Computed values

[r²SCAN] Mg₂InH (space group No. 129), spin-orbit: if heavy: resistivity at 300 K of a square wire 8 nm wide in r2SCAN, with any correction for spin-orbit coupling = 14.2 μΩ cm
[r2SCAN with independent particles and G0W0's gap, at long wavelengths] Chevrel-phase ThMo₆S₈, gap: G0W0, wavelength: 589, thickness: 100: long-wave refractive index by independent particles = 4.03, long-wave birefringence by independent particles = 0.234